PBEsol gives Mg3ZnS2O2 (Cmmm) a mean bond length at the S site for 6-fold coordination of 2.398 angstrom. PBEsol gives Mn3Co3S2O4 (C2/m) a mean bond length at the S site for 6-fold coordination of 2.252 angstrom and a mean bond length at the O site for 6-fold coordination of 2.162 angstrom. PBE predicts that Ba6Sr6Pb4S3O (Fmm2) has a mean bond length at the S site for 6-fold coordination of 2.940 angstrom. PBE gives MgPb$_{4}$SnSe$_{2}$S$_{4}$ (Pm, No. 6) a mean bond length at the S site for 6-fold coordination of 2.958 angstrom and a mean bond length at the Se site for 6-fold coordination of 3.020 angstrom.